Crystal	Symmetry	Method	Result
CsBi(SeO4)2	R-3, #148	r²SCAN	conduction-band effective mass 0.70 mₑ
RbNaSO4	P21/m	r²SCAN	a-axis hole effective mass 2.9 mₑ; hole effective mass along [010] 4.0 mₑ
Mn(CO3)(SO4)	P21/m	r2SCAN+U+rVV10	Neel temperature 5.5 K; mean-field transition temperature TMF 12 K; Curie–Weiss temperature -15 K; magnon bandwidth W 3.1 meV; maximum spin wave speed c_max 1.1 km/s
CoPtGe4	R-3m, #166	r²SCAN	Co 3d partial density of states at the Fermi level per eV per Co atom 0.31; Pt 5d partial density of states at the Fermi level per eV per Pt atom 0.10; Ge 4s partial density of states at the Fermi level per eV per Ge atom 0.036; Ge 4p partial density of states at the Fermi level per eV per Ge atom 0.18
Rb3Na3MgBr8	R-3m, #166	r2SCAN+rVV10	mean atomic volume 33.0 Å3/atom
Ba2CuTaS6	P-3m1, #164	r²SCAN	volumetric mass density 5.19 g cm⁻³
Mn3RhTe8	R-3m, #166	r2SCAN+rVV10	occupation n_3d per Mn atom 5.5; occupied Mn 3d band center relative to the Fermi level -3.37 eV; occupation n_4d per Rh atom 8.3; occupied Rh 4d band center relative to the Fermi level -2.73 eV; occupation n_5s per Te atom 1.9; occupied Te 5s band center relative to the Fermi level -11.34 eV
KHgAuS2	P2/c, #13	HSE06	calculated direct gap Eg^dir 2.92 eV; calculated energy gap including spin-orbit interaction 2.39 eV; calculated smallest direct gap including spin–orbit coupling (SOC) 2.88 eV
MgMnTe2	P-4m2, #115	r2SCAN+rVV10 shifted to the HSE06 gap	n(0) 2.37; optical dielectric constant 5.63; refractive index at 589 nm 2.54; long-wavelength Δn 0.028; birefringence at a wavelength of 589 nm 0.044; Abbe value 10
Hf6RhTe2	P-62m	r²SCAN	width of the photon-energy range with hyperbolic dispersion 0.19 eV; mean ε2 over 800–2500 nm (interband only, no Drude term) 36
Y2Ir6B	Fm-3m, #225	r²SCAN	average Bader volume per Y atom 12.0 Å3; average Bader volume per Ir atom 18.1 Å3; average Bader volume per B atom 5.6 Å3
Sc3CoCu	Fmmm, #69	r²SCAN	average Bader volume per Sc atom 12.7 Å3; average Bader volume per Co atom 25.6 Å3; average Bader volume per Cu atom 25.9 Å3
K3Tb2TmSe6	C2/m, #12	r2SCAN+rVV10	VB1–VB2 splitting 0.00 eV
Mn3Cr3Nb2O16	P1, #1	r2SCAN+U	elastic tensor component C24 -1.0 GPa; elastic tensor component C25 -2.7 GPa; elastic tensor component C26 3.0 GPa; elastic tensor component C34 -0.2 GPa; elastic tensor component C35 3.1 GPa; elastic tensor component C36 3.2 GPa
Ba2BiV3O11	P21/c	r²SCAN	rigidity modulus 23.9 GPa; Young's modulus E 63.7 GPa; negative ratio of transverse to axial strain 0.33; volumetric mass density 5.12 g cm⁻³; K 60.9 GPa; A^U 1.7
InGe2TaO8	I-4m2, #119	r2SCAN shifted to the HSE06 gap	energy at which direct absorption first reaches 1 per micrometre 5.56 eV; calculated absorption edge offset above Eg 0.31 eV; energy at which direct absorption first reaches 10 per micrometre 5.93 eV; direct contribution to the absorption coefficient at 589 nm 0.00 per μm; ideal solar cell efficiency for a 0.5 μm thick absorber with direct absorption only 0.0 %
Pt8Cu3B2	C2/m	r²SCAN	reflectivity at 450 nm 53 %; reflectivity at 550 nm 58 %; reflectivity at 633 nm 59 %; reflectivity at 650 nm 59 %
Ta4Ru5Ga	P4/mmm	r²SCAN	CIELAB lightness L* 77; CIELAB a* 0.00; CIE b* -3; CIE 1976 a,b chroma 3
Cu2CoSn3S8	R-3m, #166	r²SCAN	worst-axis ρ0λ 133 ×10⁻¹⁶ Ω m²; spin polarization of the current 100 %
Rb2CdBr4	P2_1/m, #11	HSE06	calculated band-gap energy 4.36 eV
Rb3I2Br	P-3m1, #164	r2SCAN+rVV10	convex hull distance ΔE_hull 5 meV/atom; cohesive energy 2.94 eV per atom; volumetric mass density 3.58 g cm⁻³; ΔEf with SOC -1.787 eV per atom
PrMgNi4	F-43m	r²SCAN	E_form -0.24 eV per atom
Y3Au3Al8	C2/m, #12	r²SCAN	bare intraband plasma frequency ħω_p 3.34 eV; minimum Drude plasma frequency over polarization directions 2.84 eV; lowest bulk plasmon energy 14.16 eV; solar absorptance αs (opaque) 40 %; light transmittance τv of a 10 nm layer 19 %; width of the photon-energy range with hyperbolic dispersion 0.00 eV
Pr(NH2SO3)3·2H2O	P-1, #2	r2SCAN+rVV10	bulk elastic modulus 28 GPa
Bi4Te3Se3	R3m, #160	r2SCAN+rVV10 shifted to the HSE06 gap	n(0) 4.47; optical dielectric constant 20.0; refractive index at 589 nm 6.42; long-wavelength Δn 0.274; birefringence at a wavelength of 589 nm 1.291; energy at which direct absorption first reaches 1 per micrometre 0.89 eV
Ag7Zn2GaSn2	Cmmm	r²SCAN	plasma energy 6.66 eV; vF,rms 10.1 ×10⁵ m/s; interconnect figure of merit ρλ 11.6 ×10⁻¹⁶ Ω m²; smallest principal plasma frequency 5.99 eV; maximum plasma frequency 7.27 eV; electrical resistivity times electron mean free path (ρ·λ) for transport along the best axis 9.67 ×10⁻¹⁶ Ω m²
Ca8NiAu2	C2/m, #12	r²SCAN	mean atomic volume 32.4 Å3/atom
Sr2Cu9Al	Cmmm, #65	r²SCAN	plasma energy 5.25 eV; vF,rms 6.01 ×10⁵ m/s; interconnect figure of merit ρλ 12.2 ×10⁻¹⁶ Ω m²; smallest principal plasma frequency 4.28 eV; maximum plasma frequency 6.16 eV; electrical resistivity times electron mean free path (ρ·λ) for transport along the best axis 9.28 ×10⁻¹⁶ Ω m²
Y2Ir4AlSn3	P-4m2, #115	r²SCAN	reflectivity at 450 nm 46 %; reflectivity at 550 nm 48 %; reflectivity at 633 nm 50 %; reflectivity at 650 nm 51 %
Sr2ScHfO6	C2/m, #12	r²SCAN	mean Bader charge on strontium atoms 1.63 e; mean Bader charge on scandium atoms 2.10 e; mean Bader charge on hafnium atoms 2.66 e; mean Bader charge on oxygen atoms -1.34 e
CsAuS3	C2/c, #15	r2SCAN+rVV10	nearest-neighbour S–S distance 2.10 Å; shortest Au–S distance 2.29 Å; shortest Cs–S distance 3.46 Å
SrAu2SiSe4	I222, #23	r2SCAN+rVV10	ratio of bulk modulus to shear modulus 3.15; longitudinal speed of sound 2.69 km/s; transverse sound velocity 1.27 km/s; average speed of sound 1.43 km/s; Debye characteristic temperature 144 K; amorphous limit of the lattice thermal conductivity 0.33 W m⁻¹ K⁻¹